First-principles data

crystal, symmetry, theory, reflectivity at 450 nm [%], reflectivity at 550 nm [%], reflectivity at 633 nm [%], reflectivity at 650 nm [%]
Y3Pd2Cu4, C2/m, r²SCAN, 48, 48, 58, 62
ordered Hf1.5Zr0.5Ag, #99, r²SCAN, 56, 51, 53, 54
PtAgAuZn, #99, r²SCAN, 55, 65, 71, 73
Ca5CuAu2, #55, r²SCAN, 71, 72, 73, 73
La3MgCo, Pm-3m, r²SCAN, 46, 57, 52, 52
Ag2Au3, C2/m, r²SCAN, 40, 84, 93, 93
Ba8Ag2Au3, #65, r²SCAN, 17, 36, 58, 62
YbAgBi, P63mc, r2SCAN+rVV10, 55, 43, 41, 41